Computed values

rev-vdW-DF2 gives SiH₃N(CH₃)₂ adsorbed on the Si-terminated (011) surface of MnP-type RhSi (axes b < a < c) with 10.1 F per nm² adsorbed beforehand (1.58 nm² of surface per periodic cell) (remark: this method missed its lab check on clean surfaces; the surface itself rearranges; the layer rearranges into a lower form than its reference; it may split as it lands; an adsorbed state may be short-lived; the layer has a lower arrangement that the search missed; may include a further rebuilding of the surface; it binds differently on the clean surface) an adsorption energy penalty vs. the clean surface (positive = weaker binding) of 0.80 eV.
TASK predicts that an O vacancy near the interface of Al2O3 on Al0.25Ga0.75N(0001) (0.8 Å into the amorphous Al2O3 from interface 1, the Ga face, (0001), of Al0.25Ga0.75N against Al2O3, at a site bonded to 2 Al + 1 Ga) (remark: one site in one model; a metastable level in HSE06; a lower structure may be missing; the same calculation in HSE06 missed its lab check) has an Et − Ev (+2/+1), Al₀.₂₅Ga₀.₇₅N of 1.74 eV.
rev-vdW-DF2//r2SCAN+rVV10 predicts that the etch step CF3I(g) → CF3 (on 1 O) + I (on 2 Zn) (CF3I breaking its C-I bond) on bare (10-10) surface of wurtzite ZnO (computational cell spanning 1.34 nm² in the surface plane) (remark: not checked against measurements) has a pre-reaction adsorption energy (negative = favorable) of -0.84 eV and an E_rxn (product minus isolated reactants) of -2.68 eV.
r2SCAN on r2SCAN+rVV10 geometries gives a C atom (in C8H21HfO4; bonded to 3 H and C; C-C 1.51 Å) of reacted Hf(OEt)4 (turned into C8H21HfO4 (with H from the slab, on Ru)) on Ru(0001) fully covered with fcc-site H (surface coverage 0.63 nm⁻²) (remark: other products may be lower) a ground-state QTAIM charge of C of -0.05 e.